reaction TiF4* + Al* → TiF3* + AlF* on Al-terminated γ-TiAl(110) precovered with 17.5 Al per nm², 1.37 nm² of surface per periodic cell
functional: optB88-vdW//rev-vdW-DF2
remark: the same calculation in rev-vdW-DF2 missed its lab check on clean surfaces' barriers; the barrier may be too low, as DFT didn't follow the whole path
activation barrier from reactants adsorbed at infinite separation: 0.89 eV